Computed values

Within r²SCAN, Cr2Ir (Cmcm, No. 63) (shear strain of +3.38% between the [100] and [010] directions) is found to have a mean NN distance of 2.526 Å, a minimum first-shell coordination distance d_min of Cr of 2.479 Å and a distance from chromium to the furthest atom in its first coordination sphere of 2.805 Å.
Within r²SCAN, CoCuIn3 (P3m1, No. 156) (+3% biaxial strain in (11-20), no Poisson relaxation) is found to have a mean NN distance of 2.671 Å, a minimum first-shell coordination distance d_min of Cu of 2.699 Å and a distance from copper to the furthest atom in its first coordination sphere of 3.066 Å.
Within r²SCAN, HgSe2Zn (Pmc21, No. 26) (fixed HgCdSe2 cell) is found to have a mean NN distance of 2.605 Å and a Zn-site bond length averaged over the 4 nearest neighbours of 2.569 Å.
Within r²SCAN, CdZn4S3Se2 (R3m) (on the lattice of MgZn4S3Se2) is found to have a mean NN distance of 2.372 Å and a Cd-site bond length averaged over the 4 nearest neighbours of 2.487 Å.
Within r²SCAN, AsCu2LaP (I4mm, No. 107) (fixed LaRu2AsP cell) is found to have a mean NN distance of 2.550 Å and a Cu-site bond length averaged over the 4 nearest neighbours of 2.426 Å.
Within r²SCAN, Ca2MgSe3 (P-3m1, No. 164) (fixed Ca2MgS3 cell) is found to have a mean NN distance of 2.743 Å and a Se-site bond length averaged over the 6 nearest neighbours of 2.769 Å.
Within r2SCAN+D3(BJ), Lu2PbBr2 (R-3m) (on the lattice of Lu2PbCl2) is found to have a mean NN distance of 2.885 Å and a Br-site bond length averaged over the 3 nearest neighbours of 2.875 Å.
Within r²SCAN, AlPd2Pt (P4/mmm, No. 123) (fixed PtPd2In cell) is found to have a mean NN distance of 2.820 Å and an Al-site bond length averaged over the 12 nearest neighbours of 2.831 Å.
MgSe3Te2Zn4 (R3m, No. 160) (+2% biaxial strain in (0001), no Poisson relaxation) was studied in HSE, where its mean NN distance equals 2.551 Å, its minimum first-shell coordination distance d_min of Te equals 2.651 Å and its distance from tellurium to the furthest atom in its first coordination sphere equals 2.815 Å.
Within r²SCAN, GeTaW (P4/nmm, No. 129) (fixed TaVGe cell) is found to have a mean NN distance of 2.567 Å and a W-site bond length averaged over the 8 nearest neighbours of 2.605 Å.
Fe2GaNb (Fm-3m, No. 225) (fixed VFe2Ga cell) was studied in GGA-PBEsol, where its mean NN distance equals 2.444 Å and its Nb-site bond length averaged over the 8 nearest neighbours equals 2.444 Å.
Mo2NiRh (Pmm2, No. 25) (fixed Mo2IrRh cell) was studied in GGA-PBEsol, where its mean NN distance equals 2.696 Å and its Ni-site bond length averaged over the 12 nearest neighbours equals 2.723 Å.
Hf2MoSiC4 (P3m1) (+2.25% uniaxial strain along [1-100], other dimensions held) was studied in r²SCAN, where its mean NN distance equals 2.012 Å, its minimum first-shell coordination distance d_min of C equals 1.898 Å and its distance from carbon to the furthest atom in its first coordination sphere equals 2.220 Å.
CuGa3P2Se2 (P-4m2) (on the lattice of CuAl3P2Se2) was studied in r²SCAN, where its mean NN distance equals 2.374 Å and its Ga-site bond length averaged over the 4 nearest neighbours equals 2.390 Å.
AlGa3P2Sb2 (Cmm2, No. 35) (+4.5% strain along the [001] axis, no transverse cell relaxation) was studied in HSE, where its mean NN distance equals 2.506 Å, its minimum first-shell coordination distance d_min of P equals 2.453 Å and its distance from phosphorus to the furthest atom in its first coordination sphere equals 2.470 Å.
half-Heusler CoNbSb (fixed CoZnSb cell) was studied in r²SCAN, where its mean NN distance equals 2.531 Å and its Nb-site bond length averaged over the 4 nearest neighbours equals 2.531 Å.